{"formula": "Bi2S3", "case": "isolated sheet", "xc": "HSEsol", "theoretical band gap E_g [eV]": 1.63}
{"formula": "ordered MoS0.25Se1.25Te0.5", "sg": "No. 6", "case": "ε_[010] = -2.25%, uniaxial", "xc": "hybrid DFT (HSE06)", "theoretical band gap E_g [eV]": 0.96}
{"formula": "Pb6Se3TeS2", "sg": "No. 3", "xc": "DFT (PBEsol)", "remark": "doubtful: the gap is so narrow that the bands may be crossed or inverted", "theoretical band gap E_g [eV]": 0.06}
{"formula": "NiCrS2Br2", "case": "sheet", "xc": "DFT (PBEsol)", "theoretical band gap E_g [eV]": 0.00}